Computed values

Q: What does r²SCAN give for an O atom (bonded to 2 In, 1 Ga and 1 Zn; 3.21 Å from the defect) at an O vacancy (charge +2; the missing O was bonded to 2 In, 1 Ga and 1 Zn; nearest metals Zn at 2.0 Å, In at 2.4 Å, Ga at 2.6 Å, In at 2.8 Å and Zn at 3.2 Å) in a-InGaZnO₄ obtained at a quenching rate of 3 K ps⁻¹ (remark: not checked against measurements; a learned potential made the glass; without the cell's charged background, about 0.2 eV higher per unit of positive charge; with the core hole its sign may differ)?
A: The initial-state O 1s core-level shift (CLS) from the mean O binding energy in the defect-free film is -0.44 eV and the change in the atom's initial-state O 1s binding energy on introducing the defect is 0.13 eV.